DFT results

thorium titanate (ThTi$_2$O$_6$) (C2/c, monoclinic)
functional: r²SCAN
Th-projected mean phonon frequency: 109 cm⁻¹
Ti-projected mean phonon frequency: 313 cm⁻¹
O-projected mean phonon frequency: 424 cm⁻¹

Ni1 Sn6 Tm2 (Cmmm, orthorhombic)
functional: r²SCAN
high-energy cut-off of the phonon spectrum: 25 meV

Cu1 Ti2 (I4/mmm, tetragonal)
functional: r²SCAN
one-dimensional r.m.s. amplitude of vibration of titanium atoms at 298 K: 0.072 Å
one-dimensional r.m.s. amplitude of vibration of copper atoms at 298 K: 0.100 Å

Se2 Sr1 Te1 (Pmn2$_1$, orthorhombic)
functional: r²SCAN
remark: signs depend on the cell's orientation
nonlinear optical coefficient d$_{33}$: 186 pm/V
nonlinear optical coefficient d$_{31}$: 156 pm/V
nonlinear optical coefficient d$_{32}$: -0.15 pm/V